| crystal | symmetry | expt. | functional | remark | result |
|---|---|---|---|---|---|
| a-Al$_{2}$O$_{3}$/AgIn interface | - | - | r2SCAN with HSE06 band edges | a learned potential made the glass; doubtful | hole injection barrier 4.45 eV |
| KF(100) on top of TiO$_{2}$(112) (I4$_{1}$/amd) | - | - | r2SCAN+rVV10 | - | interfacial work of separation 0.363 J m⁻²; shortest interfacial contact distance 2.63 Å; interface dipole barrier -0.798 eV |
| Fm-3m CaF2(111) on I41/a CaMoO4(112) | - | - | r2SCAN+rVV10 | - | interfacial work of separation 0.780 J m⁻²; shortest interfacial contact distance 2.20 Å; interface dipole barrier 0.481 eV |
| SiH on ZrSeS | - | - | r2SCAN+rVV10 | - | binding energy between the layers 8.58 meV/Å^2; separation between the two sheets 2.67 Å; interfacial dipole step ΔV -0.0224 eV |
| rhombohedral CaCdHf$_{2}$O$_{6}$ | R$\bar{3}$, #148 | - | r2SCAN | - | mean atomic volume 13.3 Å³/atom |
| Li$_{2}$O(111)/CeO$_{2}$(111) stack | - | - | r2SCAN+rVV10 with HSE06 band edges | - | hole barrier from Li$_{2}$O into CeO$_{2}$ 1.40 eV; electron barrier from CeO$_{2}$ into Li$_{2}$O 4.59 eV |
| orthorhombic CuMg$_{2}$AlS$_{4}$ | Pmn2$_{1}$, #31 | - | DD-r2SCANH with spin-orbit coupling | - | computed band gap E$_{g}$ 4.27 eV |
| Y(0001) on YOF(0001) | - | - | r2SCAN+rVV10 with HSE06 band edges | - | electron injection barrier 1.42 eV |
| trigonal SiO$_{2}$(10$\bar{1}$0)/Ta$_{2}$O$_{5}$(100) stack | - | the interface of SiO2 with Ta2O5: conduction band offset = 3.1 eV (in size, film) | r2SCAN+rVV10 with HSE06 band edges | - | hole barrier from SiO$_{2}$ into Ta$_{2}$O$_{5}$ -1.26 eV; electron barrier from Ta$_{2}$O$_{5}$ into SiO$_{2}$ 1.92 eV |
| hexagonal MoS$_{2}$(0001) on top of V$_{2}$O$_{5}$(001) | - | - | r2SCAN+rVV10 | - | interfacial work of separation 0.213 J m⁻²; shortest interfacial contact distance 2.89 Å; interface dipole barrier -1.63 eV |
| BaCuSi2BS7 | P31 | - | r2SCAN | - | computed band gap E$_{g}$ 1.33 eV |
| BaTe(100)/ferroelectric orthorhombic ZrO$_{2}$(100) stack | - | - | r2SCAN+rVV10 with HSE06 band edges | - | hole barrier from BaTe into ZrO$_{2}$ 3.11 eV; electron barrier from ZrO$_{2}$ into BaTe -0.348 eV |